AuCrS2 (R3m) | r²SCAN | electron density of states mass 2.9 m_e | effective density of conduction states at 300 K 1.2e+20 per cm³ | distance to the next conduction band of its spin 0.46 eV | hole mass 1.1 m_e | hole density of states mass 1.9 m_e | effective density of valence states at 300 K 6.5e+19 per cm³
NaLiNi2F6 (R3) | r2SCAN+U | electron density of states mass 7.7 m_e | effective density of conduction states at 300 K 5.3e+20 per cm³ | distance to the next conduction band of its spin 0.09 eV | distance to the conduction bottom of the other spin 0.09 eV | hole mass 13 m_e | hole density of states mass 23 m_e